{"compound": "ordered Mg₀.₂₅Cd₀.₇₅S₀.₇₅Se₀.₂₅", "space_group": "P3m1", "method": "PBEsol", "remark": "doubtful", "total (electronic + ionic) dielectric constant": 9.1}
{"compound": "B₂NP", "space_group": "Pmn2₁", "method": "r2SCAN", "E_form [eV per atom]": -0.39}
{"compound": "CeCuOTe", "space_group": "P4/nmm", "method": "MACE-MPA-0 (machine-learned potential)", "remark": "without LO-TO splitting", "top zone-centre optical mode [1/cm]": 334}
{"compound": "hafnium tungsten oxide (HfW₂O₈)", "space_group": "C2/m", "method": "rVV10", "volumetric mass density [g/cm³]": 6.348, "average nearest-neighbor distance [Å]": 1.815, "conventional-cell β [degrees]": 90.57, "average distance from the Hf site to its 6 nearest neighbors [Å]": 2.082}
{"compound": "Ti₅Mo intermetallic", "space_group": "P1̄", "method": "SevenNet-l3i5 (machine-learned potential)", "volume per atom [Å³ per atom]": 16.9}
{"compound": "scheelite-type BaWO4", "space_group": "I41/a", "system": "at 1.5 GPa", "lab value": "BaWO4 (I41/a) at ambient pressure: static permittivity = 8 (ceramic, microwave frequency)", "method": "r2SCAN", "total (electronic + ionic) dielectric constant": 8.5}
{"compound": "Na₃Li₃TePo₂", "space_group": "Imm2", "method": "optB88-vdW", "volume per atom [Å³ per atom]": 29.7}
{"compound": "hcp Sc", "space_group": "P6₃/mmc", "method": "r2SCAN", "(ρλ)_c [10⁻¹⁶ Ω m²]": 5.078}